Computed values

PBEsol on HSE06 geometries predicts that Cu on Zn's site in wurtzite ZnO (P63mc) (charge 0, spin 1/2, about Cs symmetry, nucleus: Cu with 4 O at 1.89 to 2.01 Å, part of the defect and with the most spin) (remark: not checked against measurements; not a gapped ground state in this method; its structure isn't quite that of the measured centre) has a nuclear quadrupole coupling constant e²qQ/h of ⁶³Cu of -92.5 MHz.
DD-PBE0 on HSE06 geometries predicts that the complex formed by a N-for-O substitution and a Cu interstitial in α-quartz SiO2 (P3_221) (charge +1, spin 1/2, about C1 symmetry, nucleus: Cu with 1 N at 1.82 Å and 3 O at 1.93 to 2.31 Å, part of the defect and with the most spin) (remark: not checked against measurements) has a nuclear quadrupole coupling constant e²qQ/h of ⁶³Cu of -78.1 MHz.